First-principles data

Y3Ni4Ge4 (Immm)
functional: DFT-HSE06
formation enthalpy: -0.79 eV atom⁻¹

Ag3BiGa2Se6 (I-4)
functional: DFT-PBEsol
formation enthalpy: -0.30 eV atom⁻¹